Computed values

With ωB97M-V//ωB97X-D3(BJ), we obtain for the gas-phase dissociation AlMe(NCO)⁻ → Al(NCO)⁻ + CH3 (remark: not checked against measurements) an energy change on dissociation at 0 K of 2.91 eV.

With ωB97M-V//ωB97X-D3(BJ), we obtain for the gas-phase dissociation Ti(NH2)2(NMe2)2⁺ → Ti(NH2)2(NMe2) + NMe2⁺ (remark: not checked against measurements; a ground state's spin is unsure; the ion is taken intact, though it has a lower isomer) an energy change on dissociation at 0 K of 4.93 eV.

With ωB97M-V//ωB97X-D3(BJ), we obtain for the gas-phase dissociation NiPr2⁺ (rearranged) → NiPr⁺ (rearranged) + iPr (parent molecule: diisopropylaminyl radical) (remark: not checked against measurements) an energy change on dissociation at 0 K of 4.36 eV.

Calculations on the gas-phase dissociation WCp2⁻ → WCp + Cp⁻ with ωB97M-V//ωB97X-D3(BJ) (remark: not checked against measurements; a ground state's spin is unsure; a structure keeps a stray imaginary mode) yield an energy change on dissociation at 0 K of 4.62 eV.